According to HLE17, the (100) facet of tetragonal BaN₂Zr in P4/nmm, No. 129 (8.3 Å thick film) has an electron affinity (EA) of 1.39 eV.
At the HISS level, a (010) slab of silicon disulfide (around 12 angstroms thick, outermost sulfur swapped out for oxygen) shows an electron affinity (EA) of 3.46 eV.
According to DFT-PBEsol, monoclinic Ga₂MnRhRu₂ in C2/m, No. 12 (remark: not the ground state) has an average volume per atom of 13.2 Å³ per atom.
At the DFT-HSE06 level, the (10-11) facet of rhombohedral Au₂InMg₄ in R-3m, No. 166 (7.9 Å thick film) shows a computed Eg of 0.00 eV.
According to DFT-PBEsol, a Mn atom occupying a Ni lattice site in orthorhombic CoNiPd₂ in Cmmm, No. 65 (sublattice concentration 1/8) has a substitutional energy of -0.44 eV.
According to DFT-PBEsol, a Hf atom occupying a Zr lattice site in tetragonal Co₂YZr in P4/mmm, No. 123 (sublattice concentration 1/8) has a density of states within about 0.4 eV of the Fermi energy of 0.830 states/eV per atom, a spin polarization around the Fermi energy of -4.04 %, a cell spin magnetic moment of 6.097 Bohr magnetons and a maximum local spin moment of 0.525 Bohr magnetons.
At the vdW-DF-C09 level, monoclinic CsLiRbSb in P2₁/m, No. 11 (remark: doubtful: it includes the strain energy of another functional's geometry) shows a mixing energy relative to Cs₂LiSb and Rb₂LiSb in the Cmcm structure of -1.502 meV/atom.
According to DFT-HSE06, the (101) facet of tetragonal CoFe₂Pd₃ in P4/mmm, No. 123 (10.3 Å thick film) has a density of states within about 0.2 eV of the Fermi energy of 0.346 states/eV per atom, a spin polarization around the Fermi energy of -36.06 % and a maximum local spin moment of 3.528 Bohr magnetons.
According to DFT-PBEsol, hexagonal Ag₂AuPt in P-6m2, No. 187 has a c13 of 115.0 GPa, a c33 of 245.5 GPa, a c44 of 28.89 GPa, a ν_VRH of 0.375, a longitudinal wave velocity of the polycrystalline aggregate of 3.857 km/s and a polycrystalline shear wave velocity of 1.725 km/s.
According to DFT-r2SCAN, a Pb atom occupying a Ga lattice site (site 2 of 3) in monoclinic AlGaO₃ in Cm, No. 8 (sublattice concentration 1/9) has a cell spin magnetic moment of 1 Bohr magnetons and a maximum local spin moment of 0.213 Bohr magnetons.
According to HSEsol, triclinic Ge₂SnTe₄ in P-1, No. 2 has a density of states within about 0.4 eV of the Fermi energy of 0.319 states/eV per atom.
At the DFT-r2SCAN level, the (110) facet of tetragonal Al₄MnPd₃ in P4/mmm, No. 123 (4.2 Å thick film) shows a density of states within about 0.2 eV of the Fermi energy of 0.377 states/eV per atom, a spin polarization around the Fermi energy of -17.83 % and a maximum local spin moment of 3.997 Bohr magnetons.
According to PET-MAD-S 1.6 (machine-learned potential), Zn5SeTe4 in Cm has a lowest zone-center optical phonon frequency (negative if imaginary) of 53.38 cm-1.
At the optB88-vdW level, the (110) facet of monoclinic Sb₂Sr in P2₁/m, No. 11 (9.5 Å thick film) (remark: doubtful: it includes the strain energy of another functional's geometry) shows an E_surf of 0.62 J/m2.
At the DFT-r2SCAN level, Fe substituting for Co in TiCo2P2 in P-3m1 (16.7% Fe) shows an a of 3.596 angstrom, a c of 5.731 angstrom, an average distance from the impurity site to the 4 nearest atoms of 2.149 angstrom and a change in cell volume per atom of 0.136 %.
At the r2SCAN+rVV10 level, a P atom occupying an O lattice site in cubic CaLa₂O₄ in Fd-3m, No. 227 (sublattice concentration 1/16) shows a cell spin magnetic moment of 1 Bohr magnetons and a maximum local spin moment of 0.603 Bohr magnetons.